| Compound | Space group | Functional | Density of states within about 0.2 eV of the Fermi energy [states/eV per atom] | Mean carrier speed at the Fermi energy [10⁵ m/s] |
|---|---|---|---|---|
| tetragonal CdHgS$_2$ | P4/mmm | PBE+D3(BJ) | 0.249 | 5.215 |